First-principles data

1. (111)-oriented C15 Be₂Ta surface: RPBE DFT (RPBE) adsorption energy for H* -0.81 eV, DFT (RPBE) adsorption energy for N* -2.02 eV, RPBE adsorption energy of H relative to that of N 1.21 eV
2. Hf21TlGe2C14Sb12 (R-3), (0001) surface, slab: large: RPBE DFT (RPBE) adsorption energy for H* 0.06 eV
3. (001)-oriented Ga₄Co₃ surface (#119): RPBE DFT (RPBE) adsorption energy for H* -0.37 eV
4. (001)-oriented SnGa₄Ni₄ surface (#129), slab: large: RPBE DFT (RPBE) adsorption energy for H* -0.02 eV
5. (001)-oriented GeSb₇ surface (#6): RPBE DFT (RPBE) adsorption energy for H* -0.27 eV, RPBE E_ad(OH) -0.27 eV, RPBE adsorption energy of H relative to that of OH 0.00 eV
6. (0001)-oriented Cu₃Pt₄ surface (#166): RPBE DFT (RPBE) adsorption energy for H* -0.20 eV
7. (112̄0)-oriented Ga₅ZnPt₆ surface (#189), slab: large: RPBE DFT (RPBE) adsorption energy for H* -0.24 eV, DFT (RPBE) adsorption energy for S* 0.18 eV, RPBE adsorption energy of H relative to that of S -0.42 eV
8. (010)-oriented Ni₆Ge₃Sb surface (#26): RPBE DFT (RPBE) adsorption energy for H* -0.32 eV, DFT (RPBE) adsorption energy for S* -0.87 eV, RPBE adsorption energy of H relative to that of S 0.55 eV
9. Cu5Hg2BeGe2Te10 (I-42m), (001) surface: RPBE DFT (RPBE) adsorption energy for H* 1.08 eV, RPBE E_ad(CO) -0.45 eV, RPBE adsorption energy of H relative to that of CO 1.53 eV
10. (110)-oriented Cu₃LaO₄ surface (#223): RPBE DFT (RPBE) adsorption energy for H* -0.99 eV, DFT (RPBE) adsorption energy for S* 0.18 eV, RPBE adsorption energy of H relative to that of S -1.17 eV
11. CoPt2 (C2/m), (001) surface, slab: large: RPBE DFT (RPBE) adsorption energy for H* -0.03 eV, RPBE E_ad(CO) -0.88 eV, RPBE adsorption energy of H relative to that of CO 0.85 eV
12. (0001)-oriented Bi₂InRh₃ surface (#191): RPBE DFT (RPBE) adsorption energy for H* -0.53 eV
13. HfNiPd2 (P63/mmc), (0001) surface, slab: large: RPBE DFT (RPBE) adsorption energy for H* -0.49 eV, RPBE E_ad(CO) -0.92 eV, RPBE adsorption energy of H relative to that of CO 0.44 eV
14. ScTaGe4 (Amm2), (102) surface: RPBE DFT (RPBE) adsorption energy for H* -0.06 eV
15. (112)-oriented ZnTiGe surface (#139), slab: large: RPBE DFT (RPBE) adsorption energy for H* -0.27 eV, DFT (RPBE) adsorption energy for N* -0.12 eV, RPBE adsorption energy of H relative to that of N -0.15 eV
16. (011̄1)-oriented NbBi₄Y₇Ca₄S₈ surface (#156): RPBE DFT (RPBE) adsorption energy for H* -0.11 eV
17. (001)-oriented PdFe₃ surface (#129), slab: large: RPBE DFT (RPBE) adsorption energy for H* -0.24 eV, DFT (RPBE) adsorption energy for N* -0.76 eV, RPBE adsorption energy of H relative to that of N 0.51 eV
18. (100)-oriented Al₇Cu₉Te₁₆ surface (#81): RPBE DFT (RPBE) adsorption energy for H* -0.06 eV, RPBE E_ad(CO) -0.49 eV, RPBE adsorption energy of H relative to that of CO 0.43 eV
19. Ga₆ZnCu₂Ti₃ (#65): RPBE DFT (RPBE) adsorption energy for H* -0.31 eV
20. MnPd6Pb (R-3m), (0001) surface: RPBE DFT (RPBE) adsorption energy for H* -0.33 eV
21. (110)-oriented AuCs₂ surface (#136), slab: large: RPBE (remark: relaxed again to a volume 17% larger than its try's) DFT (RPBE) adsorption energy for H* -0.04 eV, RPBE E_ad(CH₃) 0.78 eV, RPBE adsorption energy of H relative to that of CH₃ -0.82 eV
22. (010)-oriented Ga₃Ru₃Ti surface (#63), slab: large: RPBE DFT (RPBE) adsorption energy for H* -0.01 eV, RPBE E_ad(CO) -0.29 eV, RPBE adsorption energy of H relative to that of CO 0.28 eV
23. (0001)-oriented SnPt₆Ti surface (#166), slab: large: RPBE DFT (RPBE) adsorption energy for H* -0.24 eV, RPBE E_ad(CO) -1.00 eV, RPBE adsorption energy of H relative to that of CO 0.77 eV
24. (101̄)-oriented SnRh₂As surface (#4): RPBE (remark: relaxed again to a c axis 8% longer than its try's) DFT (RPBE) adsorption energy for H* 0.01 eV